r2SCAN predicts that Lu2ZnO4 [Fd-3m] has a zz component of the Lu electric-field-gradient tensor in its principal axis system of 0.80 ×10²¹ V/m², a (Vxx − Vyy)/Vzz at the Lu site of 0.00, a magnitude of the Lu quadrupole coupling constant of 67.2 MHz, a highest pure quadrupole resonance frequency of lutetium of 14.4 MHz, a zz component of the Zn electric-field-gradient tensor in its principal axis system of 0.00 ×10²¹ V/m² and a zz component of the O electric-field-gradient tensor in its principal axis system of 5.20 ×10²¹ V/m².
r2SCAN predicts that ScMg3Pd4 [P4/mmm] has a Sc 3d PDOS at EF (states/eV/Sc atom) of 0.55 and a Pd 4d PDOS at EF (states/eV/Pd atom) of 0.14.
r2SCAN gives epsilon-Cu3Sb [Pmmn] a real part of the dielectric constant at a wavelength of 633 nm of -4.9 and an ε″(633 nm) of 30.
r2SCAN gives MgNbFe4 [F-43m] an average QTAIM charge of Mg of 1.57 e, an average QTAIM charge of Nb of 0.72 e and an average QTAIM charge of Fe of -0.57 e.
r2SCAN gives Ta2CAs [P63/mmc] a computed band gap with SOC of 0.00 eV.
r2SCAN+rVV10 predicts that Sr2MnAs2 [Cmc21] has a zz component of the Mn electric-field-gradient tensor in its principal axis system of -2.65 ×10²¹ V/m², a (Vxx − Vyy)/Vzz at the Mn site of 0.61, a magnitude of the Mn quadrupole coupling constant of 21.2 MHz and a highest pure quadrupole resonance frequency of manganese of 5.97 MHz.
r2SCAN gives the 119Sn Mössbauer spectrum of BaCo2Sn2O7 [C2/m] a δ(Sn) relative to CaSnO3 or SnO2 of 0.11 mm/s, a tin quadrupole splitting Δ of 0.40 mm/s, a zz component of the Sn electric-field-gradient tensor in its principal axis system of -4.78 ×10²¹ V/m² and a (Vxx − Vyy)/Vzz at the Sn site of 0.02.
r2SCAN+U predicts that Na2LiUCl6 [R3] has a net magnetic moment μ of 0.30 μ_B/atom.
r2SCAN predicts that BiCdO3 [R3] has a Bi–O nearest-neighbor distance of 2.12 Å and a Cd–O nearest-neighbor distance of 2.22 Å.
r2SCAN+U predicts that CaMn2HfO6 [R3] has a mean Bader atomic volume of calcium of 11.5 Å^3, a mean Bader atomic volume of manganese of 8.2 Å^3, a mean Bader atomic volume of hafnium of 10.4 Å^3 and a mean Bader atomic volume of oxygen of 13.0 Å^3.
r2SCAN gives PdPt6Cu [Fm-3m] an atomic volume of 14.8 Å³ per atom.
r2SCAN gives Ba3Te2O9 [P63/mmc] a mean Bader atomic volume of barium of 23.3 Å^3, a mean Bader atomic volume of tellurium of 8.9 Å^3 and a mean Bader atomic volume of oxygen of 14.1 Å^3.